- amorphous InGaZnO₄ bearing 6.9 OH groups per square nanometer, F atom (in F4W; bonded to W) of the adsorbed product of the step O-H* + O-WF5* → (O)2WF4* + HF (earlier: WF6 binds at O-H and loses F as HF), 0.86 nm⁻² coverage: HSE06 ΔSCF on r2SCAN+rVV10 geometries (remark: not checked against measurements; one small patch, and a learned potential made the glass; the surface is metastable, as it has a lower form; the product may have lower forms; less sure, as electrons probably drifted into a level that the hole pulls down) F 1s core-electron binding energy shift (ΔCEBE) relative to F bound to W in an isolated WF₆ molecule -2.77 eV
- AlH(CH₃)₂(g) + CH₃C(O)OH(g) → AlH(CH₃C(O)O)(CH₃)(g) + CH₄(g): ωB97X-D3(BJ) Δ_rS(298 K, 1 bar) -49.6 J/(mol K), ZPE contribution to the enthalpy of reaction 2.3 kJ mol⁻¹
- gas-phase dissociation CF3CHFCF3 → i-C3F7 + H, parent molecule: 1,1,1,2,3,3,3-heptafluoropropane: CCSD(T)//ωB97X-D3(BJ) (remark: not checked against measurements) BDE at 0 K 4.39 eV
- Si–O bond cleavage by aqueous OH⁻ in the low-k organosilicate cluster model Si(CH₃)(OH)₂-OSiH₃, 1 M etchant, 6 more waters treated explicitly, associative channel: LC-ωPBE-D3(BJ)/SMD//B3LYP-D4 (remark: this method missed its lab check; the change with temperature is unreliable) log10 of the per-bond transition state theory rate in s⁻¹ at 80 °C in 1 M etchant 3.0
- N(O) substitutional point defect at the 180° domain wall with (010) wall plane in FE orthorhombic Pca2_1 HfO₂, tetragonal mode preserved across the wall, polar layers in registry, charge state -1, defect at (0.25, 0.75, 0.25) in the nonpolar parent cell, 3-fold coordinated O site, one defect per 106 Å² of wall, wall motion with O remaining inside its cation tetrahedron: LDA on r2SCAN+rVV10 geometries (remark: not checked against measurements; uncorrected for its images' field, which can attract the wall; may be far too low, as this method favours a form midway through the step) activation energy of the single wall step that crosses the defect, taken in the easier direction 0.102 eV, migration barrier for the domain-wall step through the defect, harder direction 0.104 eV
- zincblende GaAs (space group F-43m), C–Si defect pair (C_As–Si_Ga), charge 0, atom: Si with 1 C at 1.90 Å and 3 As at 2.45 Å, part of the defect: r2SCAN ΔSCF (remark: such values missed their lab check; one k-point can split like atoms by about 0.3 eV; the frozen core may make Si's shifts 10 to 20% too large) Si 2p BE shift referenced to the silicon-on-gallium defect with charge +1 -0.20 eV, initial-state term of ΔE_B(Si 2p) (reference: Si on the Ga site, defect charge +1) -0.28 eV, core-hole screening contribution to the Si 2p binding-energy shift with respect to substitutional Si_Ga with charge +1 0.08 eV
- monoclinic ZrO2 (space group P21/c), La on Zr's site next to Ti on Zr's site, charge 0, spin 1/2, about C1 symmetry: r2SCAN on HSE06 geometries (remark: a lower, rearranged state exists) net unpaired spin on all lanthanum atoms combined 0.01 electrons, net unpaired spin on all oxygen atoms combined 1.03 electrons, net unpaired spin on all titanium atoms combined -0.01 electrons, net unpaired spin on all zirconium atoms combined -0.03 electrons
- F diffusion along the coincidence interface of W(001) with TiN(001), surface cell ratio 8:9, misorientation 45°, ε1 = -0.2% and ε2 = -0.2% in TiN: RPBE (remark: the same calculation in r2SCAN missed its lab check; an idealized interface) activation energy for migration of the F–vacancy pair on W sites along [010] 3.32 eV, activation energy for migration of the F–vacancy pair on W sites along [-100] 3.32 eV, F_i migration barrier, [010] direction 2.08 eV, F_i migration barrier, [-100] direction 2.08 eV
- isolated slab with 6 metal-atom layers built from bulk P42/nmc Hf₀.₅Zr₀.₅O₂ in the (101) orientation, indexed on a 3.6 × 3.6 × 5.2 Å cell, Hf and Zr in alternate planes, with 2 H2O taken up on each face, doped with 2 Gd for Hf and 1 O vacancy per 45 Å² cell, dopants in the middle layers: one-shot HSE06 on r2SCAN+rVV10 orbitals and geometries (remark: not checked against measurements) dissolution energy of bixbyite Gd₂O₃ with displaced host cations forming monoclinic HfO₂ -0.349 eV per Gd
- clean Cu(111), C atom (in C2H5N; bonded to 3 H and N) of the adsorbed product of the step NMe2* → MeN=CH2* + H* (earlier: NMe2 is adsorbed alone), 1.14 nm⁻² coverage: PBEsol ΔSCF on r2SCAN+rVV10 geometries (remark: its lab check passed, but had no case like this; the product may have lower forms) C 1s BE (vs. E_F, one-point calibration to experiment) 285.85 eV
- conversion of cyclo[C(CF₃)CHC(CF₃)OSiHO]* into SiHOC(CF₃)(CHC(CF₃)(O))* on iridium(111): RPBE//rev-vdW-DF2 (remark: not checked against measurements) reaction energy with each species adsorbed separately 0.67 eV
- the aqueous cleavage of the Si-N bond of Si(NHSiH3)F2-NHSiH3 (a cluster model of silicon nitride) by H3PO4 with H3O⁺, 3 further explicit waters, etchant at 1 mol/L, its parts already together, associative path: ωB97M-V/C-PCM//B3LYP-D4 (remark: this method missed its lab check; the vibrations don't confirm a saddle) relative free energy of TS2 at 25 °C (Si-N cleavage, separated reactants taken as zero) 31.9 kJ mol⁻¹
- amorphous gallium zinc oxide with an atomic Ga:Zn ratio of 1:5, O atom (of a hydroxyl; neighbours Zn at 2.06 Å (which has 4 O), Zn at 2.14 Å (5 O), Ga at 2.15 Å (5 O); H at 0.970 Å; 0.97 Å from the defect) at interstitial H (charge +1; as a hydroxyl; nearest metals Zn at 2.5 Å, Zn at 2.5 Å, Ga at 2.7 Å, Zn at 2.9 Å and Zn at 3.3 Å): LAK on r2SCAN geometries (remark: such values missed their lab check; a learned potential made the glass) ¹⁷O QCC (C_Q) -6.82 MHz, electric-field-gradient (EFG) asymmetry η 0.32
- gaseous Hf(SiCl3)(NMe2)3, name: tris(dimethylamido)(trichlorosilyl)hafnium: binary-encounter-Bethe (BEB) theory on Hartree-Fock orbitals with an ωB97M-V threshold (remark: not checked against measurements) maximum of the total ionization cross section σ_ion(E) for electron collisions 38.8 Å², incident electron energy at maximum ionization cross section 74 eV
- β-Si₃N₄ (0001) surface without adsorbates, C atom (bonded to 3 H and C; C-C 1.53 Å; one of 3 alike) of intact adsorbed W(NtBu)2(NMe2)2, 0.67 nm⁻² coverage: HSE06 ΔSCF on r2SCAN+rVV10 geometries (remark: not checked against measurements; the surface is metastable, as it has a lower form; partly dissociated, with a bond stretched by over 18%) core-level C 1s binding-energy shift (relative to C bonded to 3 H and C in gaseous W(NtBu)2(NMe2)2) 0.17 eV
- Co(0001) bearing 4.8 terrace Cl per nm², etch step *CoCl + *Cl → CoCl2(g) (the Co is an adatom, and takes Cl from the terrace), 0.84 nm² surface cell: rev-vdW-DF2//r2SCAN+rVV10 (remark: not checked against measurements; a lower path may exist; the open-shell product is less sure; the saddle may be that of another motion) effective activation energy E_a,eff (largest uphill climb from any state to a later one, desorption included) 3.13 eV
- rutile (TiO₂), Ga–vacancy defect pair (Ga_Ti–V_O), charge 0, spin 1/2, about C1 symmetry, nucleus: Ti with 6 O at 1.84 to 2.06 Å, 2.82 Å from the atom with the most spin: PBEsol on HSE06 geometries (remark: the defect's images may have set the spin's place) net unpaired spin inside the atomic Voronoi polyhedron 0.117 electrons
- bimolecular oxidative-addition reaction between NiCl₂(g) and SiH₂Cl₂(g) producing NiH(SiHCl₂)Cl₂(g): r2SCAN-D4//ωB97X-D3(BJ) (remark: the same calculation in ωB97M-V missed its lab check on transition metals' reaction enthalpies; spin-contaminated; a species has a lower, rearranged form; a species is a high-lying singlet, not what would really form) Δ_rH(298 K) 120.8 kJ mol⁻¹
- 4H-SiC (space group P63mc), As on Si's site next to vanadium (V, which isn't a vacancy) on Si's site, 4H polytype, charge 0, spin 1, on the hexagonal site of Si and the quasi-cubic site of Si, about Cs symmetry, nucleus: Si with 4 C at 1.84 to 1.90 Å, 3.09 Å from the atom with the most spin, mean of 2 alike: DD-PBE0 on HSE06 geometries (remark: the isotropic part lacks core polarization) ²⁹Si isotropic hf coupling (A_xx + A_yy + A_zz)/3 -15.7 MHz, ²⁹Si anisotropic hyperfine parameter b (with A∥ = a + 2b) -0.84 MHz
- a C dangling bond (backed by three Si) with added H near the interface of SiO2 on the polar faces of 4H-SiC (model 2), 0.9 Å into the 4H-SiC from interface 2, the C face, (000-1), of 4H-SiC against SiO2: HSE (remark: one site in one model; a lower structure may be missing; this method missed its lab check) binding energy of H relative to a free H atom (positive if bound), charge state 0 before and after binding 4.52 eV, H binding energy E_b (vs. free atom, positive = bound, E_F at the 4H-SiC VBM) 4.52 eV, binding energy relative to an isolated H atom with the Fermi level at midgap of 4H-SiC (positive = bound) 4.52 eV, hydrogen binding energy referenced to the isolated atom in the n-type limit (Fermi energy at the CBM of 4H-SiC, positive if favorable) 3.16 eV
- Al(CH₃)₂ on NiAl(110) with mixed Al/Ni termination and a dmap precoverage of 2.4 per nm², 1.64 nm² cell, dmap: 1-dimethylamino-2-propoxide: rev-vdW-DF2 (remark: the layer rearranges into a higher form than its reference, and a lower one may exist; the layer has a lower arrangement that the search missed) q_ads (Bader) 0.65 e, ΔΦ (after minus before adsorption) 0.28 eV, highest harmonic wavenumber of the adsorbate 2988 cm-1
- fluorinated (111) surface of cubic bixbyite In₂O₃ with 3.4 bridging F atoms per nm², O atom (in C5HF6O2; bonded to C, and to In of the surface; one of 2 alike) of reacted hexafluoroacetylacetone (enol) (split into C5HF6O2 (on In) and H (on O)), 0.56 nm⁻² coverage: r2SCAN+rVV10 (remark: other products may be lower) length of the O–C bond 1.25 Å, oxygen–indium bond distance to the surface 2.28 Å, height z (z = 0 at the top heavy atom of the adsorbate-free surface) 0.6 Å
- amorphous indium zinc oxide with an atomic In:Zn ratio of 1:3, O atom (bonded to 1 In and 3 Zn; 3.62 Å from the defect) at an O vacancy (charge +2; the missing O was bonded to 3 In and 1 Zn; nearest metals In at 2.0 Å, Zn at 2.3 Å, In at 2.4 Å, In at 2.7 Å and In at 3.5 Å): r²SCAN (remark: such values missed their lab check; a learned potential made the glass; includes a lasting rearrangement of the glass) ¹⁷O QCC (C_Q) 4.26 MHz, electric-field-gradient (EFG) asymmetry η 0.22
- interstitial H near the pseudomorphic Al₀.₂₅Ga₀.₇₅As/GaAs(001) interface, 5.7 Å from interface 1 toward the GaAs bulk, bonded to 1 As and 1 Ga when q = +1, to 1 Ga when q = -1: TASK (remark: one site in one model; shallow levels aren't counted; its depth differs with its charge) most stable defect charge state with the Fermi energy at the valence-band maximum of GaAs 1 e, stable charge q at the GaAs conduction-band edge Fermi level position -1 e